rutile tin dioxide, Ag interstitial migration, path: the lowest for long-range travel along one line, charge +2 / r2SCAN (remark: not checked against measurements) / migration barrier: 0.38 eV / volume of migration, defined as +∂Em/∂p: -0.5 Å^3
NbSi2 in P6222, Mn migration by the vacancy mechanism, on Nb's site, paired with a vacancy of Nb / PBEsol on r2SCAN geometries (remark: not checked against measurements; an upper bound; a lower path may be missing; activation energies built on it missed their lab check) / 3D migration barrier: 4.97 eV / highest saddle-point energy for solute jumps, relative to the most stable solute–vacancy pair: 4.52 eV
hafnium in P6_3/mmc, Pd interstitial migration / r2SCAN (remark: not checked against measurements; activation energies built on it missed their lab check) / barrier to migration parallel to the (001) plane: 0.03 eV / 3D migration barrier: 0.07 eV
nickel monosilicide in Pnma, Os interstitial migration, lattice parameters b < a < c / PBEsol on r2SCAN geometries (remark: not checked against measurements) / Em along [010]: 3.16 eV / upper limit of the migration energy within the (001) plane: 3.67 eV / Em (3D), upper bound: 3.68 eV / solution energy at the highest saddle point, relative to bulk Os: 4.50 eV / energy cost of the true interstitial over the most stable form, where it replaces a host atom on its site: 2.43 eV / activation energy for migration as a true interstitial, with no stop on a host atom's site: 1.73 eV
IrAl in Pm-3m, Os migration by the vacancy mechanism, starting from Os on Al's site and a vacancy of Al, whose lowest pair has Os moved to Ir's site / RPBE on r2SCAN geometries (remark: not checked against measurements; an upper bound; activation energies built on it missed their lab check) / 3D migration barrier: 2.02 eV / highest saddle-point energy for solute jumps, relative to the most stable solute–vacancy pair: 1.80 eV
Ti2CN in I41/amd, Os migration by the interstitial mechanism, an ordered alloy / r2SCAN (remark: not checked against measurements) / Em along [100]: 0.96 eV / 3D migration barrier: 1.32 eV / solution energy at the highest saddle point, relative to bulk Os: 11.04 eV
titanium carbide in Fm-3m, Ir interstitial migration / RPBE on r2SCAN geometries (remark: not checked against measurements) / 3D migration barrier: 1.51 eV / solution energy at the highest saddle point, relative to bulk Ir: 8.82 eV
tantalum hemicarbide in P-3m1, Ga interstitial migration / PBEsol on r2SCAN geometries (remark: not checked against measurements) / barrier to migration parallel to the (001) plane: 3.66 eV / Em (3D), upper bound: 4.14 eV / solution energy at the highest saddle point, relative to bulk Ga: 8.15 eV
zirconium diboride in P6/mmm, Ir diffusion by exchange with a vacancy, on the Zr sublattice, in a pair with one Zr vacancy / r2SCAN (remark: not checked against measurements; activation energies built on it missed their lab check) / barrier to migration parallel to the (001) plane: 4.65 eV / Em (3D), upper bound: 6.82 eV / highest saddle-point energy for solute jumps, relative to the most stable solute–vacancy pair: 2.64 eV
Ti2AlC in P63/mmc, Ca migration by the vacancy mechanism, on Al's site, paired with a vacancy of Al / r2SCAN (remark: not checked against measurements; a structure wasn't relaxed in its final electronic state; activation energies built on it missed their lab check) / barrier to migration parallel to the (001) plane: 0.86 eV / highest saddle-point energy for solute jumps, relative to the most stable solute–vacancy pair: 0.40 eV
diffusion of the pair of substitutional P and a vacancy on Al sites in bulk θ-CuAl2 / RPBE (remark: not checked against measurements) / migration energy: 0.81 eV
Mo2C in Pbcn, Si migration by the interstitial mechanism, axes a < c < b / r2SCAN (remark: not checked against measurements) / Em along [001]: 1.53 eV / barrier to migration parallel to the (010) plane: 2.35 eV / 3D migration barrier: 2.50 eV / solution energy at the highest saddle point, relative to bulk Si: 5.12 eV
Ru2Al3 in I4/mmm, Y diffusion by exchange with a vacancy, on the Al sublattice, in a pair with one Al vacancy / PBEsol on r2SCAN geometries (remark: not checked against measurements; an upper bound; activation energies built on it missed their lab check) / barrier to migration parallel to the (001) plane: 1.64 eV / Em (3D), upper bound: 3.87 eV / highest saddle-point energy for solute jumps, relative to the most stable solute–vacancy pair: 0.31 eV
dititanium nitride in P4_2/mnm, vanadium interstitial migration / RPBE on r2SCAN geometries (remark: not checked against measurements) / Em along [001]: 0.31 eV / 3D migration barrier: 1.28 eV / solution energy at the highest saddle point, relative to bulk V: 4.96 eV
Ti2AlN in P6_3/mmc, Be interstitial migration / RPBE on r2SCAN geometries (remark: not checked against measurements) / barrier to migration parallel to the (001) plane: 0.85 eV / Em (3D), upper bound: 4.33 eV / solution energy at the highest saddle point, relative to bulk Be: 1.94 eV
iridium monosilicide in Pnma, Li interstitial migration, lattice parameters b < a < c / optB86b-vdW on r2SCAN geometries (remark: not checked against measurements) / Em along [010]: 1.52 eV / barrier to migration parallel to the (100) plane: 1.65 eV / 3D migration barrier: 2.15 eV / solution energy at the highest saddle point, relative to bulk Li: 1.91 eV
Ni2Si in Pnma, Al migration by the interstitial mechanism, axes b < a < c / r2SCAN (remark: not checked against measurements) / Em along [010]: 1.23 eV / barrier to migration parallel to the (100) plane: 1.47 eV / 3D migration barrier: 1.66 eV / solution energy at the highest saddle point, relative to bulk Al: 4.26 eV
zirconium silicate in I4_1/amd, Fe interstitial migration, path: the lowest for long-range travel along one line, charge +3 / PBEsol (remark: not checked against measurements) / migration barrier: 0.24 eV / volume of migration, defined as +∂Em/∂p: 0.9 Å^3
HfB2 in P6/mmm, Ag migration by the interstitial mechanism / optB86b-vdW on r2SCAN geometries (remark: not checked against measurements; a lower path may be missing) / barrier to migration parallel to the (001) plane: 3.90 eV / Em (3D), upper bound: 4.14 eV / activation energy for migration as a true interstitial, with no stop on a host atom's site: 0.18 eV
RhAl in Pm-3m, Zr migration by the vacancy mechanism, on Rh's site, paired with a vacancy of Rh / RPBE on r2SCAN geometries (remark: not checked against measurements; an upper bound; activation energies built on it missed their lab check) / 3D migration barrier: 3.40 eV / highest saddle-point energy for solute jumps, relative to the most stable solute–vacancy pair: 1.95 eV
diffusion of the interstitial B along the (114)[1-10] symmetric tilt grain boundary in C11b MoSi2 / r2SCAN (remark: not checked against measurements; a path might leave an antisite behind) / activation energy for migration along [1-10]: 1.64 eV / migration barrier along the easiest direction, referenced to bulk: -0.52 eV / migration barrier in the easiest direction minus the bulk's, plus the segregation energy: -1.87 eV
diffusion of the interstitial H along the coincidence interface of C54 TiSi2(001) with bcc Ta(110), matched at 6:15 surface cells, rotated by 10.7°, Ta strained by 1.6% and 0.2%, with a the shortest axis and c the longest / PBEsol (remark: the same calculation in r2SCAN missed its lab check; an idealized interface) / activation energy for migration along [110]: 0.37 eV / migration barrier in the plane, perpendicular to [110]: 0.37 eV / migration barrier along the easiest direction, referenced to bulk: -0.07 eV / migration barrier in the easiest direction minus the bulk's, plus the segregation energy: -0.96 eV
titanium disilicide in Cmcm, Bi diffusion by exchange with a vacancy, on the Si site, paired with a V_Si, axes a < c < b / optB86b-vdW on r2SCAN geometries (remark: not checked against measurements; activation energies built on it missed their lab check) / barrier to migration parallel to the (010) plane: 1.17 eV / Em (3D), upper bound: 2.76 eV / highest saddle-point energy for solute jumps, relative to the most stable solute–vacancy pair: 0.40 eV
WSi2 in I4/mmm, Re migration by the interstitial mechanism / PBEsol on r2SCAN geometries (remark: not checked against measurements) / barrier to migration parallel to the (001) plane: 1.37 eV / 3D migration barrier: 1.94 eV
α-quartz GeO2 in P3121, B migration by the interstitial mechanism, path: the lowest for long-range travel along one line, charge +3 / r2SCAN (remark: depends on the cell's size; not checked against measurements) / migration barrier: 0.68 eV
niobium diboride in P6/mmm, vanadium interstitial migration / RPBE on r2SCAN geometries (remark: not checked against measurements) / barrier to migration parallel to the (001) plane: 1.40 eV / 3D migration barrier: 1.93 eV / solution energy at the highest saddle point, relative to bulk V: 9.17 eV / energy cost of the true interstitial over the most stable form, where it replaces a host atom on its site: 1.01 eV / activation energy for migration as a true interstitial, with no stop on a host atom's site: 0.40 eV
titanium in P6_3/mmc, Hf diffusion by exchange with a vacancy, on the Ti sublattice, in a pair with one Ti vacancy / r2SCAN (remark: not checked against measurements; a structure wasn't relaxed in its final electronic state) / barrier to migration parallel to the (001) plane: 0.51 eV / Em (3D), upper bound: 0.55 eV / highest saddle-point energy for solute jumps, relative to the most stable solute–vacancy pair: 0.38 eV / solute–vacancy binding energy (positive = attractive): 0.10 eV
V2N in P-31m, Rh migration by the vacancy mechanism, on V's site, paired with a vacancy of V / PBEsol on r2SCAN geometries (remark: not checked against measurements; activation energies built on it missed their lab check) / barrier to migration parallel to the (001) plane: 2.83 eV / Em (3D), upper bound: 2.91 eV / highest saddle-point energy for solute jumps, relative to the most stable solute–vacancy pair: 2.03 eV
rock-salt tantalum carbide in Fm-3m, F interstitial migration, path: the lowest for long-range travel / r2SCAN (remark: not checked against measurements) / migration barrier: 1.16 eV / volume of migration, defined as +∂Em/∂p: 0.9 Å^3 / slope of migration energy vs. tensile biaxial strain in the (001) plane: -31 meV/% / strain sensitivity of the diffusion (migration) barrier, ∂Em/∂ε, uniaxial stress along [100], tension positive: -13 meV/%
trimolybdenum silicide in Pm-3n, Sb diffusion by exchange with a vacancy, on the Mo sublattice, in a pair with one Mo vacancy / r2SCAN (remark: not checked against measurements; an upper bound; activation energies built on it missed their lab check) / 3D migration barrier: 2.98 eV / highest saddle-point energy for solute jumps, relative to the most stable solute–vacancy pair: 2.88 eV
diffusion of the pair of substitutional O and a vacancy on N sites along the Σ5 (001) twist grain boundary in rock-salt TiN / RPBE (remark: not checked against measurements) / activation energy for migration along [310]: 2.48 eV / activation energy for migration along [-130]: 2.48 eV / migration barrier along the easiest direction, referenced to bulk: -0.53 eV / migration barrier in the easiest direction minus the bulk's, plus the segregation energy: -2.15 eV
diffusion of the interstitial O along the Σ5 (210)[001] symmetric tilt grain boundary in fluorite NiSi2 / RPBE (remark: not checked against measurements; some host atoms leave their sites in the lowest form) / activation energy for migration along [001]: 1.55 eV / activation energy for migration along [1-20]: 1.55 eV / migration barrier along the easiest direction, referenced to bulk: 0.71 eV / migration barrier in the easiest direction minus the bulk's, plus the segregation energy: -1.07 eV